First-principles data

r²SCAN+rVV10 predicts that the ligand transfer F* + CF3COOH → CF3COO* + HF, which hands CF3COO to a top Hf atom (originally bonded to 5 F and 3 O) on fluorinated monoclinic HfO2(-111), with 18.3 F per nm² (1.31 nm² cell) (remark: not checked against measurements; the starting site has a lower form; the surface is metastable, as it has a lower form) has an E_ads of the reactant prior to reaction (more negative = stronger binding) of -1.24 eV.